First-principles data

NaCl-type LaP (+1.5% strain along the [001] axis, no transverse cell relaxation) was studied in LDA (VWN), where its density of states within about 0.2 eV of the Fermi energy equals 0.092 states/eV per atom.